First-principles data

DFT (LDA) gives an ultrathin sheet of Hf1 S4 Zr1 (space group P2/m, no. 10) (thickness 1 layer) an EA of 5.46 eV. DFT-HSE06 gives Bi1 Fe1 O6 Ru1 Ti1 (space group R3, no. 146) a magnetic moment of 0.50 μ_B/atom.